rev-vdW-DF2 with HSE06 band edges gives W at an interstitial site in beta-Ga₂O₃ (μi = μi(pure element) for every species) (remark: a lower state may be missing; an unsure finite-size correction; not checked against measurements) a formation energy (EF = Eg/2) of 1.75 eV and an energetically most favorable charge state, Fermi level halfway between VBM and CBM of 5 e.
RPBE//rev-vdW-DF2 predicts that TaCl₅ on N-terminated ε-TaN(10-11) (remark: the same calculation in rev-vdW-DF2 missed its lab check) has an adsorption energy (negative values indicate binding) of -2.21 eV and an E_f [reference phases: Ta(s), HCl(g), H₂(g)] of -5.96 eV.
PBE0-D3(BJ)//ωB97X-D3(BJ) gives the gas-phase ion-pair dissociation e⁻ + CrO₂(OH) → CrO(OH)⁺ + O⁻ + e⁻ (remark: not checked against measurements; the double hybrid and the other functionals disagree) a thermochemical threshold at 0 K of 11.79 eV.
RPBE-D3//r2SCAN+rVV10 predicts that SiH₂ adsorbed on a β-Si₃N₄(0001) surface terminated with 6.0 NH₂ nm⁻² and 6.0 NH nm⁻² (non-dissociative adsorption, θ = 0.67 nm⁻²) (remark: not checked against measurements) has an E_ads (negative for stable adsorption) of -1.71 eV.
harmonic transition-state theory on optB88-vdW//rev-vdW-DF2 predicts that CoH(PF₃)₄(a) + H(a) → Co(PF₃)₄(a) + H₂(a) on CoSi₂(111) (Si-terminated) (remark: the same calculation in rev-vdW-DF2 missed its lab check on barriers; probably too high; only an estimate, as no saddle converged) has a log10 k_fwd (s⁻¹ per site, unit coverages) at 200 °C of 0.2, a log10 k_fwd (s⁻¹ per site, unit coverages) at 300 °C of 3.0 and a log10 k_fwd (s⁻¹ per site, unit coverages) at 400 °C of 4.9.
RPBE//rev-vdW-DF2 predicts that the reaction HI* → H* + I* on Mo(110) precovered with 6.2 I per nm² (1.12 nm² cell) (remark: not checked against measurements) has a ΔEr (each adsorbed species calculated separately) of -2.04 eV.
DD-PBE0 predicts that H_i in a-InGaZnO₄ (quench rate 3 K/ps) (simulation cell of 168 atoms, sample ID 1, Fermi level at the conduction band bottom, energies vs. ½H₂) (remark: a learned potential made the glass; not checked against measurements; includes a lasting rearrangement of the glass) has an E_form at the most stable site (OH beside 2 trapped e⁻, q = -1) of -0.14 eV.
rev-vdW-DF2 predicts that Al/Sc-terminated Al₃Sc(111) with adsorbed AlH(CH₃)₂I (remark: some starts fell apart, so it may be short-lived) has an adsorbate Al–I bond length of 2.67 angstrom.
r2SCAN+rVV10 predicts that an M-phase (P21/c) HfO₂ (011) film with 8 layers of metal ions and vacuum on both sides (37 Å² surface cell, 3 O swapped for NH on each of the top and bottom faces) (remark: the same calculation in HSE06 missed its lab check; sensitive to the arrangement of H; the k-mesh can miss a band edge) has an average bulk-referenced IP of the two surfaces of 5.61 eV.
r2SCAN+rVV10 predicts that α-cristobalite SiO2(101) with 4.9 F per nm², after replacing 0.6 O per nm² by 2 F each (1.63 nm² cell) has a no. of broken back bonds (whole cell) of 0.0.
optB88-vdW//r2SCAN+rVV10 predicts that the reaction Mo(CO)6 → Mo(CO)5* + CO on amorphous Ta2O5 with 4.7 OH per nm² (1.27 nm² cell) (remark: r2SCAN+rVV10 missed its lab check on barriers; one patch of a glass that a learned potential made; the slab has a lower form) has an activation barrier from the adsorbed state of 1.26 eV and an apparent activation energy relative to the separated reactants of 0.35 eV.
HSE06 predicts that a Si vacancy with added H near the interface of SiO2 on Si(001) (model 3) (3.4 Å deep in Si, measured from interface 1) (remark: one site in one model; one charge is only metastable; includes a wider rearrangement of the stack; this method missed its lab check) has a trap energy ET − EV for the -1/-2 transition, referenced to the Si valence band of 1.52 eV.
unimolecular rate theory on PBE0-D3(BJ) gives gaseous TiF4 (N₂ bath gas at 100 Pa, reactant at 10 Pa) (remark: the same calculation in ωB97M-V missed its lab check on main-group rates) a log k upper limit (base 10, k in s⁻¹) for total one-step unimolecular decomposition at 100 °C of -58.2, a log k upper limit (base 10, k in s⁻¹) for total one-step unimolecular decomposition at 200 °C of -42.4, a log k upper limit (base 10, k in s⁻¹) for total one-step unimolecular decomposition at 300 °C of -32.3 and a log k upper limit (base 10, k in s⁻¹) for total one-step unimolecular decomposition at 400 °C of -25.3.
B2GP-PLYP-D3(BJ)//ωB97X-D3(BJ) gives the gas-phase EI fragmentation pathway InFCl₂ + e⁻ → InFCl + Cl⁺ + 2e⁻ (remark: not checked against measurements) a thermochemical threshold at 0 K of 16.45 eV.
PBE0-D3(BJ)/SMD//B3LYP-D4 gives the oxidation of the Si-Si bond in the silicon cluster model Si(OH)₃-SiH₃ by aqueous H₂O₂/HF (nonconcerted oxidation, 3 additional explicit H₂O, 1 M preformed etchant complex) (remark: this method missed its lab check) a Gibbs free energy of activation ΔG‡ at 25 °C for the greatest climb from the reactants or any previously reached minimum of 79.5 kJ mol⁻¹ and a log10 of the reaction rate per bond in 1/s from the Eyring equation at 25 °C with the preassociated etchant complex at 1 M of -1.1.
RPBE ΔSCF on r2SCAN+rVV10 geometries gives a surface Ti atom (bonded to 5 N, and to N of the adsorbate; 0.1 Å below the adsorbate-free surface's top heavy atom) beside reacted N2O (split into N2 (on Ti) and O (on Ti)) on bare TiN(100) (coverage 0.86 per nm²) (remark: its lab check passed, but had no case like this; other products may be lower) a Ti 2p3/2 binding energy shift relative to the substrate peak of -0.02 eV.
LDA predicts that P21/c ZrO₂ with 6.25% of the cations replaced by Sc, charge-balanced by O vacancies at 1.56% site concentration (lattice-matched to the polar phase's (001) plane under -2% biaxial strain, own minimum-energy orientation, cation disorder from a single Zr₃₀Sc₂O₆₃ SQS) (remark: not checked against measurements) has a calculated E_gap (counting any defect levels) of 3.48 eV.
rev-vdW-DF2 gives surface decomposition of BBB* to B2* + B* on the Al termination of θ-CuAl₂(001) (remark: not checked against measurements) a ΔEr (each adsorbed species calculated separately) of 0.21 eV.
scalar-relativistic r2SCAN gives a free pair of neutral vanadium and silver atoms (lowest-lying electronic state obtained) a HOMO energy at 0.25 Å of -1.07 eV, a HOMO energy at 0.3 Å of -3.93 eV, a HOMO energy at 0.35 Å of -3.56 eV, a HOMO energy at 0.4 Å of -3.79 eV, a HOMO energy at 0.45 Å of -3.82 eV and a HOMO energy at 0.5 Å of -3.62 eV.
scalar-relativistic LDA predicts that a free pair of neutral potassium and tungsten atoms (vs. Ecm, classical scattering on the repulsive part of V(r), lowest state found) (remark: not checked against measurements) has a σMT(E = 100 eV) of 4.22 Å², a σMT(E = 300 eV) of 2.62 Å², a σMT(E = 1000 eV) of 1.43 Å² and a σMT(E = 3000 eV) of 0.742 Å².
ωB97M-V/SMD//B3LYP-D4 with 12 explicit outer waters plus a DLPNO-CCSD(T) correction found without them predicts that the loss of H⁺ from the neutral complex [Zr(C₂H₄NO₂)(OH)₃(H₂O)] to give [Zr(C₂H₄NO₂)(OH)₄]⁻ in water (ligand, in any protonation state: glycinate) (remark: the same calculation in ωB97M-V/SMD missed its lab check; the method's mean absolute error on like measurements is 1.9 log units) has a dissociation constant (pKa, 25 °C) of 8.2.
LAK on r2SCAN geometries predicts that an O atom (bonded to 3 Ga at 1.89 to 2.00 Å) in amorphous GaZnO_x (Ga/Zn = 5/1) (pristine, quenched model 1) (remark: such values missed their lab check; a learned potential made the glass) has an electric quadrupole coupling constant C_Q of the O-17 nucleus of 5.32 MHz.
LDA predicts that antipolar o-Hf₀.₅Zr₀.₅O₂ (Pbca) with 6.25% Be cation substitution compensated by 3.12% vacancies on the O sublattice (fully relaxed Hf₁₅Zr₁₅Be₂O₆₂ supercell, one special quasi-random structure) (remark: not checked against measurements) has an energy referenced to the polar Pca21 structure of 5.7 meV per formula unit.
r2SCAN + SOC + Boltzmann transport with a constant mean free path gives LiPt (P-6m2) (r2SCAN structure) (remark: the same calculation in r2SCAN missed its lab check; the mean Hall coefficient's sign depends on the scattering that is assumed; so anisotropic that a polycrystal's value can lie far from the mean) a weak-field ordinary Hall coefficient at 295 K with the magnetic field along the a axis of -1.80 ×10⁻¹⁰ m³/C, a normal Hall coefficient at 295 K in a weak magnetic field parallel to c (negative for n-type conduction) of 1.24 ×10⁻¹⁰ m³/C and an ordinary RH at 295 K (low-field limit, directional average, negative if electron-like) of -0.786 ×10⁻¹⁰ m³/C.